We ran ωB97M-V//r²SCAN+rVV10 on the reaction Ni* + pyridine(g) → Ni(py)* (py = pyridine) at a top Ni atom (originally bonded to 5 Cl) on NiCl$_2$(10$\bar{1}$4) surface (1.44 nm² surface cell) (remark: not checked against measurements) and found that its reaction energy of ligand uptake is -1.42 eV. When the reaction HCO* → CH* + O* on W(110) is calculated with RPBE//rev-vdW-DF2 (remark: not checked against measurements), the reaction energy relative to isolated adsorbed species, without coadsorbate interactions is -1.97 eV. We ran rev-vdW-DF2 on the reaction Ru(CH2CHCH2)(CH2CHCH)* → Ru(CH2CHCH2)* + CH2CHCH* on Ru(0001) (remark: this method puts whole depositions too far uphill) and found that its reaction energy relative to isolated adsorbed species, without coadsorbate interactions is 0.11 eV. When an O atom (bonded to 4 In; 3.58 Å from the defect) at interstitial H (charge -1; as a hydroxyl; nearest metals Ga at 2.3 Å, In at 2.4 Å, Ga at 2.4 Å, Ga at 2.6 Å and In at 3.0 Å) in amorphous InGaZnO4 is calculated with r2SCAN (remark: such values missed their lab check; a learned potential made the glass; metals trap two of the electrons, and in HSE06 such forms are almost never as stable as charge +1; includes a lasting rearrangement of the glass), the ¹⁷O C_Q is -1.92 MHz and the asymmetry parameter of the nuclear quadrupole interaction is 0.50. We ran HSE06 (partly with r²SCAN force constants) + T-matrix and Boltzmann transport on Ta$_{\mathrm{B}}$ in zinc-blende BP in F$\bar{4}$3m (q = +2, Ta relaxed off-site, no electron–phonon scattering) (remark: the same calculation in r2SCAN missed its lab check on dopants that give free carriers; from a small supercell, whose images affect the defect strongly) and found that its defect concentration for a 10% reduction in lattice thermal conductivity at 300 K is 7e+17 cm⁻³ and its defect concentration for a 50% reduction in lattice thermal conductivity at 300 K is 1.4e+19 cm⁻³. When the gas-phase dissociative ionization e⁻ + Nb(NMe2)2 → Nb(NMe2) + NMe2⁺ + 2 e⁻ is calculated with PBE0-D3(BJ)//ωB97X-D3(BJ) (remark: not checked against measurements; a ground state's spin is unsure; the ion is taken intact, though it has a lower isomer), the 0 K thermochemical limit for the reaction is 12.12 eV. We ran r2SCAN on Ru$_{\mathrm{i}}$ in WC in P$\bar{6}$m2 (remark: not checked against measurements) and found that its dissolution energy of Ru, referenced to bulk Ru is 10.93 eV. We ran HISS on O_i defect in amorphous In-Zn oxide, cation ratio In:Zn = 2:1 (E$_F$ − E$_{CBM}$ = 0, Δμ = 0 with respect to ½O$_2$) (remark: a learned potential made the glass; not checked against measurements, and a related check on crystals missed) and found that its SD of E$_{form}$ over sites (charge state 0) is 0.26 eV and its SD of E$_{form}$ over sites (charge state -2) is 0.25 eV. We ran ωB97M-V//r²SCAN+rVV10 on the reaction [C2H3O2]* + Hf(MeCp)2Me(OMe) → Me* + [C2H3O2]Hf(MeCp)2(OMe) (Hf(MeCp)2Me(OMe) = methoxo(methyl)bis(methylcyclopentadienyl)hafnium) at a full inhibitor layer of acetic acid (bound by AcOH + OH* → C2H3O2* + H2O; 3.4 per nm²), less one molecule per cell, on amorphous SiO$_2$ surface with an OH density of 4.1 nm⁻² (1.45 nm² supercell) (remark: not checked against measurements; one patch of a glass that a learned potential made; the separated products may be too high; the slab has a lower form) and found that its reaction energy between isolated reactants and isolated products is -0.64 eV. We ran HSE06-D3(BJ)//r²SCAN+rVV10 on the reaction Al* + 3 F* + 2 Ga(NMe2)3(g) → Al vacancy + AlF(NMe2)2(g) + 2 GaF(NMe2)2(g) at a top Al atom (originally bonded to 2 O and 2 F) on amorphous Al$_2$O$_3$ (7.2 F nm⁻²) (1.11 nm² surface cell) (remark: r2SCAN+rVV10 missed its lab check on which materials etch; one patch of a glass that a learned potential made; the surface is metastable, as it has a lower form) and found that its overall reaction energy per atom removed is 3.73 eV. When Zr$_{\mathrm{Al}}$ in zinc-blende AlP ([defect] = 1×10²⁰ cm⁻³, q = +1, ignoring scattering from mobile carriers) is calculated with r²SCAN + T-matrix and Boltzmann transport (remark: this method missed its lab check on dopants that give free carriers; the defect's scattering is probably a little low), the lattice thermal conductivity at 300 K with defect scattering from force-constant changes only is 58.5 W/(m K). We ran B2GP-PLYP-D3(BJ)//ωB97X-D3(BJ) on the gas-phase ion-pair formation e⁻ + BEtCl2 → BEtCl⁺ + Cl⁻ + e⁻ (remark: not checked against measurements) and found that its 0 K thermochemical limit for the reaction is 8.18 eV. We ran r2SCAN on Os$_{\mathrm{Ga}}$ in α-GaN (total magnetic moment 2 μB for q = +3 and 1 μB for q = +2) and found that its mass-weighted lattice relaxation ΔQ between the +3 and +2 charge states is 1.65 amu^½ Å and its maximum atomic displacement between charge states +3 and +2 is 0.08 Å. We ran DD-PBE0 on interstitial O in amorphous In2O3 (at a site where it rests at charge 0 as a peroxide ion, with O bonded to In at 2.15 Å, In at 2.40 Å, and O bonded to In at 2.20 Å, In at 2.23 Å, In at 2.26 Å) (remark: a learned potential made the glass; not checked against measurements, and a related check on crystals missed; one site in one model) and found that its (−2/0) level's depth below the conduction band minimum is 0.68 eV and its (−2/0) level relative to the valence band maximum is 1.86 eV. When a neutral B atom interacting with a neutral K atom in vacuum (lowest electronic state found, unrestricted calculation) is calculated with scalar-relativistic r²SCAN, the expectation value of S² at a separation of 0.07 Å is 12, the expectation value of S² at a separation of 0.1 Å is 6.00, the expectation value of S² at a separation of 0.125 Å is 2.01, the expectation value of S² at a separation of 0.15 Å is 2.00, the expectation value of S² at a separation of 0.2 Å is 2.00 and the expectation value of S² at a separation of 0.25 Å is 0.00. We ran scalar-relativistic MP2 on a neutral Y atom interacting with a neutral Tl atom in vacuum (collision: head-on, energy: CM frame, electronic state: lowest found) (remark: not checked against measurements; lacks spin-orbit coupling, which matters here; less sure, as one determinant describes the pair poorly) and found that its classical turning point at 1 eV is 2.307 Å and its classical turning point at 3 eV is 2.135 Å. We ran PBEsol on HSE06 geometries on the C$_{\mathrm{O}}$–V$_{\mathrm{O}}$ center in monoclinic ZrO$_2$ (charge +1, spin 1/2, on the O site with 4 Zr at a mean 2.21 Å and the O site with 3 Zr at a mean 2.09 Å, about C1 symmetry, nucleus: Zr with 5 O at 2.05 to 2.18 Å and 1 C at 2.18 Å, 2.18 Å from the atom with the most spin) (remark: this charge is never the stable one; the isotropic part lacks core polarization) and found that its axial hyperfine parameter b of ⁹¹Zr (defined by A∥ = a + 2b) is -4.67 MHz. We ran r²SCAN with semicore states on an O atom (bonded to 2 In and 1 Ga at 1.86 to 2.22 Å) in amorphous indium gallium zinc oxide with an atomic ratio of In:Ga:Zn = 5:1:6 (non-defective cell, melt-quench realization 1) (remark: such values missed their lab check; a learned potential made the glass) and found that its ¹⁷O C_Q is 3.65 MHz. When an O atom (of a hydroxyl; neighbours In at 2.17 Å (which has 5 O), In at 2.24 Å (6 O), In at 2.33 Å (6 O); H at 0.977 Å; 0.98 Å from the defect) at interstitial H (charge +1; as a hydroxyl; nearest metals In at 2.5 Å, In at 2.6 Å, In at 2.8 Å, Ga at 3.1 Å and In at 3.1 Å) in amorphous indium gallium zinc oxide with an atomic ratio of In:Ga:Zn = 4:1:1 is calculated with r2SCAN (remark: such values missed their lab check; a learned potential made the glass), the ¹⁷O C_Q is -5.96 MHz and the asymmetry parameter of the nuclear quadrupole interaction is 0.45. When the reaction OH(surface) + 1/2 F2(g) → F(surface) + 1/2 O2(g) + 1/2 H2(g) on Si(100)-(2×1) with mixed OH/H termination (one OH and one H on every dimer, all OH on a common side of the row) in which 1.7 OH/nm² have been swapped for F (1.18 nm² surface cell) is calculated with rev-vdW-DF2//r²SCAN+rVV10 (remark: r2SCAN+rVV10 missed its lab check on metals), the mean energy of reaction for building up this coverage from zero is -0.62 eV. We ran PBEsol on AlN (wurtzite), Mg content 16.7% and Si content 16.7% of cation sites ((0001) film, -2% biaxial strain, one Al$_{32}$Mg$_8$Si$_8$N$_{48}$ SQS) (remark: not checked against measurements) and found that its longitudinal sound velocity v$_{33}$^D is 10.86 km/s. When the band of the N-Si stretch of SiH3 bonded to N (mixed with the Si-N stretch of NH bonded to two Si; one mode per cell) at the reacting site after the step N-H* + SiH3(NiPr2) → N-SiH3* + HNiPr2 on β-Si3N4(0001) with 6.0 NH2 and 6.0 NH per nm² (1.5 nm² cell) is calculated with PBEsol (remark: the product may have lower forms), the average length of the stretching bonds is 1.716 Å. When fcc Ca in Fm$\bar{3}$m (single-crystalline, specularity parameter p = 0, average over crystal orientations) is calculated with r²SCAN + a Boltzmann size-effect model, the thin-film resistivity at 295 K and 5 nm thickness is 17.2 μΩ cm, the thin-film resistivity at 295 K and 10 nm thickness is 12.0 μΩ cm, the thin-film resistivity at 295 K and 20 nm thickness is 9.11 μΩ cm and the thin-film resistivity at 295 K and 50 nm thickness is 7.21 μΩ cm. When formation of the I⁺ fragment ion from gaseous MnI$_2$⁺ by neutral loss of MnI is calculated with ωB97M-V//ωB97X-D3(BJ) (remark: not checked against measurements; includes a large, rough spin-orbit shift; spin-contaminated), the reaction energy for dissociation at 0 K is 4.10 eV. We ran r²SCAN with spin–orbit coupling + Boltzmann transport with a constant mean free path on BaMg$_4$Ge$_3$ in P4/mmm (crystal structure from r2SCAN) (remark: the same calculation in r2SCAN missed its lab check; its Fermi surface is small, so slight doping could change this greatly; the mean Hall coefficient's sign depends on the scattering that is assumed) and found that its initial slope dρ_H/dB of the ordinary Hall resistivity for B ∥ a at 295 K (negative if electron-like) is 130 ×10⁻¹⁰ m³/C, its ordinary Hall resistivity per unit field ρ$_H$/B at 295 K for weak B along c (negative for electron-like conduction) is -64.3 ×10⁻¹⁰ m³/C and its orientationally averaged weak-field ordinary Hall coefficient at 295 K is 65.1 ×10⁻¹⁰ m³/C. When the C$_{\mathrm{O}}$–F$_{\mathrm{O}}$ center in beta-Ga$_2$O$_3$ (charge 0, spin 1/2, on the O site with 3 Ga at a mean 1.91 Å and the O site with 3 Ga at a mean 1.87 Å, about C1 symmetry, nucleus: C with 3 Ga at 1.87 to 1.89 Å, part of the defect and with the most spin) is calculated with HSE06 (remark: this charge is never the stable one), the smallest-magnitude principal component of the carbon-13 HFC tensor is 8.70 MHz, the A(¹³C) principal value (second largest in magnitude) is 9.28 MHz, the largest-magnitude principal value of the ¹³C hyperfine tensor is 220 MHz and the core-polarization contribution to the ¹³C isotropic hyperfine coupling constant is -82.3 MHz. When a Zn atom (bonded to 4 O; 3.97 Å from the defect) at interstitial H (charge +1; as a hydroxyl; nearest metals Zn at 2.4 Å, Zn at 2.5 Å, In at 2.8 Å, Ga at 3.0 Å and In at 3.1 Å) in amorphous indium gallium zinc oxide with an atomic ratio of In:Ga:Zn = 2:1:2 is calculated with HSE06 on r²SCAN geometries (remark: such values missed their lab check; a learned potential made the glass; the sign means little, as η is near 1), the electric quadrupole interaction constant C_Q(⁶⁷Zn) is -29.3 MHz. When a vacancy on Ge's site in rutile GeO2 in P42/mnm (charge -4, no free-carrier scattering, 1e20 defects/cm³) is calculated with PBEsol (partly with r²SCAN force constants) + T-matrix and Boltzmann transport (remark: the same calculation in r2SCAN missed its lab check on dopants that give free carriers; the defect's scattering is probably a little low; the change in the bonds probably reaches beyond the atoms calculated; a lower structure may have been missed; this charge state may not be the stable one), the mode-averaged phonon-defect scattering rate at ν = 1.5 THz is 2.0 ns⁻¹, the mode-averaged phonon-defect scattering rate at ν = 2 THz is 5.9 ns⁻¹, the mode-averaged phonon-defect scattering rate at ν = 3 THz is 37 ns⁻¹, the mode-averaged phonon-defect scattering rate at ν = 4 THz is 170 ns⁻¹, the mode-averaged phonon-defect scattering rate at ν = 6 THz is 210 ns⁻¹ and the mode-averaged phonon-defect scattering rate at ν = 8 THz is 190 ns⁻¹. When an unsupported (110) film with a thickness of 1.05 nm, made of RhAl in Pm$\bar{3}$m (thickness: 5 atomic layers, top-side adsorbate: ordered N at 8 atoms/nm², temperature: 300 K, transport direction: [001]) is calculated with PBEsol on rescaled r²SCAN geometries (remark: not checked against measurements; functionals differ widely on its moments), the ballistic conductance per unit width for a Fermi level shift of -0.2 eV is 9.71 G₀/nm, the ballistic conductance per unit width for a Fermi level shift of -0.1 eV is 9.21 G₀/nm, the ballistic conductance per unit width for a Fermi level shift of +0.1 eV is 7.32 G₀/nm and the ballistic conductance per unit width for a Fermi level shift of +0.2 eV is 6.69 G₀/nm. When Ag$_{\mathrm{Mo}}$ in Mo in Im$\bar{3}$m is calculated with r²SCAN + defect scattering theory, the dilute-limit defect resistivity per at.% is 6.10 μΩ cm per at.%. When an F atom (bonded to Si of the surface) of reacted CF2 (split into CF (on Co and Si) and F (on Si)) on clean CoSi$_2$(111) surface with Si–Co–Si trilayer termination (adsorption density 0.91 nm⁻²) is calculated with PBEsol ΔSCF on r²SCAN+rVV10 geometries (remark: its lab check passed, but had no case like this; other products may be lower), the Fermi-referenced F 1s XPS binding energy calibrated to a single measured peak is 685.15 eV. When ZrSi$_2$ in Cmcm (geometry optimized at the r²SCAN level, axis convention c < a < b) is calculated with PBEsol, the G/A (ballistic) across (111) is 0.348 ×10¹⁵ S/m².